First-principles data

rev-vdW-DF2//r2SCAN+rVV10 run on fluorinated monoclinic HfO2(-111), with 18.3 F per nm², reaction Hf* + F* + Si(CH3)3(OCH3)(g) → Hf(OCH3)* + SiF(CH3)3(g) at a top Hf atom (originally bonded to already come out onto the surface, 6.3 Å from its site, and has 6 F), in a rebuilt form of the surface, 1.31 nm² cell (remark: not checked against measurements; includes a rearrangement of the surface; the surface has many rebuilt forms, and lower ones may exist; the surface is metastable, as it has a lower form) finished: ligand-uptake reaction energy = -0.26 eV
ωB97M-V//r2SCAN+rVV10 run on HfF₄(100), reaction HfI3* + F* + SiI4(g) → HfI4* + SiFI3(g) at a top Hf atom (originally bonded to 6 F), 1.52 nm² cell (remark: not checked against measurements) finished: ligand-uptake reaction energy = 0.73 eV